Calculated properties

LAK on r²SCAN geometries gives the 12 Zn atoms in amorphous In-Ga-Zn oxide (In:Ga:Zn = 3:2:1) (defect-free, quenched sample 3) (remark: such values missed their lab check; a learned potential made the glass) an average magnitude of the ⁶⁷Zn quadrupole coupling constant C_Q over all Zn atoms of 21.6 MHz, an average absolute ⁶⁷Zn NQCC (C_Q) across the 9 sites bonded to 4 O atoms of 24.1 MHz and an average absolute ⁶⁷Zn NQCC (C_Q) across the 3 sites bonded to 5 O atoms of 14.1 MHz.